DFT results

crystal, symmetry, case, functional, remark, result
MnAl, Pm-3m, "Ti substituting for Mn, 1 in 16", r²SCAN+rVV10, doubtful, total magnetization of the cell 50.11 μ_B
CZTSe, I4̄2m, "Na substitutional on Sn, on 1 of 4 sublattice sites", PBEsol, doubtful, total magnetization of the cell 0.329 μ_B; maximum local spin moment 0.017 μ_B
TiSnPt₂S₈, P3m1, "neutral Pt monovacancy (site 2 of 2), 36-atom host supercell", optB88-vdW, -, total magnetization of the cell 1.998 μ_B; maximum local spin moment 0.488 μ_B
L12 VPd₃, -, "Rh substitutional on vanadium, on 1 of 8 sublattice sites", r2SCAN, doubtful, total magnetization of the cell 13.38 μ_B
Sr₂ZrGeO₆, Fm3̄m, "Bi substitutional on Ge, on 1 of 4 sublattice sites", r2SCAN, doubtful: the cell's symmetry or starting geometry may have kept it from a lower structure, total magnetization of the cell 0.407 μ_B; maximum local spin moment 0.083 μ_B
RbSb, P2₁2₁2₁, "Sn substitutional on Sb (7-fold site), on 1 of 16 sublattice sites", r²SCAN+rVV10, -, total magnetization of the cell 1 μ_B; maximum local spin moment 0.250 μ_B
chalcopyrite silver gallium telluride, -, "Se substitutional on Ga, on 1 of 8 sublattice sites", AM05, -, total magnetization of the cell 0.962 μ_B; maximum local spin moment 0.303 μ_B
CuMnSnSe4, Imma, "neutral Mn vacancy, 28-atom cell", HSE06, -, total magnetization of the cell 8.998 μ_B; maximum local spin moment 4.309 μ_B
TiSn₃S₈, P3m1, "Sb substitutional on S (site 7 of 8), on 1 of 24 sublattice sites", r²SCAN+rVV10, "doubtful: the moment doesn't fit the electron count, so bands are partly filled on this k-mesh", total magnetization of the cell 0.750 μ_B; maximum local spin moment 0.213 μ_B
cubic indium phosphide, F4̄3m, "Ta substitutional on In, on 1 of 16 sublattice sites", r2SCAN, -, total magnetization of the cell 2 μ_B; maximum local spin moment 1.065 μ_B
wolframite-type magnesium molybdate, P2/c, "Ta substitutional on Mo, on 1 of 4 sublattice sites", PBEsol, -, total magnetization of the cell 1 μ_B; maximum local spin moment 0.144 μ_B
HfTi₂SiC₄, P3m1, "In substitutional on Ti (site 1 of 2), on 1 of 8 sublattice sites", PBEsol, "doubtful: the moment doesn't fit the electron count, so bands are partly filled on this k-mesh", total magnetization of the cell 0.622 μ_B; maximum local spin moment 0.070 μ_B
Sr₄Ti₄O₁₁, Pmm2, "neutral O monovacancy (site 5 of 5), 38-atom host supercell", r2SCAN, doubtful, total magnetization of the cell 3.866 μ_B
NbMn₂S₆, -, "As substitutional on S (next to 1 Mn and 2 Nb) in a sheet, on 1 of 18 sublattice sites", r2SCAN, doubtful, total magnetization of the cell 16.5 μ_B
V₂FeIr₉, P4/mmm, "neutral Ir monovacancy (site 2 of 4), 48-atom host supercell", PBEsol, not the ground state; doubtful, total magnetization of the cell 13.46 μ_B
K4H3F, I4/mmm, "neutral K vacancy (next to 2 F and 4 H), 32-atom cell", PBEsol, -, total magnetization of the cell 1 μ_B; maximum local spin moment 0.047 μ_B